First-principles data

Nb2CP MAX phase, (11-20) facet, slab thickness = 6.5 Å | MACE-MPA-0 (machine-learned potential) | specific surface energy 2.10 J/m²
La3Bi2Te (space group P-3m1, #164), (11-20) facet, slab thickness = 4.6 Å | hybrid DFT (HSE06) (remark: doubtful: it includes the strain energy of another functional's geometry) | specific surface energy 0.76 J/m²
ordered In0.5Al0.5Se (space group P-1, #2), (010) facet, slab thickness = 10.1 Å | PET-MAD-S 1.6 (machine-learned potential) | specific surface energy 0.15 J/m²
Sc2S3 (space group Fddd, #70), (001) facet, slab thickness = 5.5 Å | PET-MAD-S 1.6 (machine-learned potential) | specific surface energy 0.68 J/m²
Rb2NaMnH6 (space group P-3m1, #164), (11-20) facet, slab thickness = 5.9 Å | DFT (r2SCAN) | specific surface energy 0.26 J/m²
YIr3 (space group C2/m, #12), (100) facet, slab thickness = 8.6 Å | PET-OMAD-S (machine-learned potential) | specific surface energy 2.03 J/m²
CaRhSiN (space group P4/nmm), (100) surface, 7.7 Å film | HISS+SOC (remark: doubtful: it includes the strain energy of another functional's geometry) | specific surface energy 1.46 J/m²
AgCu2Al4 (space group R-3m, #166), (10-11) facet, slab thickness = 12.0 Å | DFT (LDA) (remark: doubtful: it includes the strain energy of another functional's geometry) | specific surface energy 1.29 J/m²
FeRh2Co (space group I-4m2, #119), (100) facet, slab thickness = 5.5 Å | DFT (PBEsol) | specific surface energy 2.78 J/m²
TiCoSn (space group Pnma, #62), (010) facet, slab thickness = 8.1 Å | SevenNet-l3i5 (machine-learned potential) | specific surface energy 1.48 J/m²
Ti3MoNi2 (space group P4/mmm, #123), (110) facet, slab thickness = 8.7 Å | DFT (PBEsol) | specific surface energy 2.20 J/m²
Au5Zn4Al (space group P4/mmm, #123), (110) facet, slab thickness = 8.9 Å | DFT (PBEsol) | specific surface energy 0.89 J/m²
TiIrGe (space group P-6m2, #187), (11-20) facet, slab thickness = 8.5 Å | DFT (PBEsol) | specific surface energy 2.24 J/m²
ordered Mg0.75Zn0.25Au (space group P4/mmm, #123), (110) facet, slab thickness = 11.5 Å | hybrid DFT (HSE06) (remark: doubtful: it includes the strain energy of another functional's geometry) | specific surface energy 0.89 J/m²
Ba3Sr2In4 (space group P-3m1, #164), (10-11) facet, slab thickness = 13.8 Å | WC (remark: doubtful: it includes the strain energy of another functional's geometry) | specific surface energy 0.79 J/m²
NaBeP (space group P4/nmm), (100) surface, 11.2 Å film | r2SCAN+D4 | specific surface energy 0.68 J/m²
TiPdNiAl (space group F-43m, #216), (110) facet, slab thickness = 10.6 Å | EAM (force field) | specific surface energy 1.31 J/m²
ZrMoGe (space group Pnma, #62), (100) facet, slab thickness = 10.5 Å | hybrid DFT (HSE06) (remark: doubtful: it includes the strain energy of another functional's geometry) | specific surface energy 2.92 J/m²
PdAu4Ag3 (space group I4/mmm), (100) surface, 10.1 Å film | DFT (PBEsol) | specific surface energy 1.26 J/m²
ordered AlP0.4As0.6 (space group C2, #5), (100) facet, slab thickness = 8.8 Å | hybrid DFT (HSE06) | specific surface energy 1.62 J/m²
LaAgInGa (space group F-43m), (110) surface, 5.0 Å film | HSE12+SOC (remark: doubtful: it includes the strain energy of another functional's geometry) | specific surface energy 0.76 J/m²
YTaN2 (space group R-3m, #166), (10-10) facet, slab thickness = 5.6 Å | hybrid DFT (HSE06) (remark: doubtful: it includes the strain energy of another functional's geometry) | specific surface energy 2.11 J/m²
Cr2TeO6 (space group P42/mnm, #136), (001) facet, slab thickness = 13.7 Å | DFT (r2SCAN) | specific surface energy 1.62 J/m²
Sr2ZnNAs (space group P21/m, #11), (010) facet, slab thickness = 6.0 Å | MS-PBEl (remark: doubtful: it includes the strain energy of another functional's geometry) | specific surface energy 0.89 J/m²
Ta2NbMo8 (space group C2/m), (001) surface, 13.7 Å film | DFT (PBEsol) | specific surface energy 3.57 J/m²
InGa2As2Sb (space group Imm2, #44), (100) facet, slab thickness = 4.2 Å | DFT (r2SCAN) | specific surface energy 0.44 J/m²
Co4Ni (space group Immm, #71), (001) facet, slab thickness = 6.1 Å | hybrid DFT (HSE06) (remark: doubtful: it includes the strain energy of another functional's geometry) | specific surface energy 2.26 J/m²
TaWMo2C4 (space group P3m1), (11-20) surface, 7.3 Å film | DFT (PBEsol) | specific surface energy 3.64 J/m²
Mg3ZrAu2 (space group Pmc21, #26), (110) facet, slab thickness = 4.0 Å | DFT (PBEsol) | specific surface energy 1.24 J/m²
Tl2HSBr (space group P21/m, #11), (100) facet, slab thickness = 18.0 Å | DFT (r2SCAN) | specific surface energy 0.16 J/m²
TiTa2NbC4 (space group P4mm, #99), (110) facet, slab thickness = 11.0 Å | DFT (PBEsol) | specific surface energy 1.85 J/m²
Au5Ga2Ge2 (space group C2/m, #12), (110) facet, slab thickness = 10.5 Å | DFT (r2SCAN) | specific surface energy 0.60 J/m²